{"formula": "rhombohedral Al5In2N6As", "sg": "No. 160", "xc": "r2SCAN", "volume [Å³ per atom]": 13}
{"formula": "As", "sg": "Pm-3m", "xc": "rev-vdW-DF2", "remark": "doubtful: the k-mesh, or the interpolation on it, may be too coarse", "power reflection coefficient at 589 nm [%]": 94.16, "refractive index at 589 nm": 0.708, "imaginary part of the refractive index at 589 nm": 6.752, "refractive index at 193 nm": 2.246, "imaginary part of the refractive index at 193 nm": 0.989, "experiment": "As (grey amorphous): refractive index 3.35 (at 800 nm)"}